## a 6-atom Ni cluster on monolayer 1T-PtSe2, lowest flat-lying form
r²SCAN+rVV10 results
remark: the flat form isn't level
shortest Ni-Ni internuclear distance in the cluster: 2.32 Å
closest contact with a surface Se atom: 2.20 Å
cluster net charge from Bader analysis: 1.07 e
cluster-projected net spin moment, Hirshfeld scheme: 3.4 μB
E_adh, frozen free-cluster reference (positive = bound): 6.37 eV